{"formula": "ScBiO₃", "sg": "P2₁/c", "case": "(001) face, 11.3 Å thick film", "xc": "DFT (r2SCAN)", "electron affinity [eV]": 2.29}
{"formula": "Zr4TiIn5", "sg": "P4/mmm", "xc": "PET-OMAD-S (machine-learned potential)", "volume [Å³/atom]": 20.6}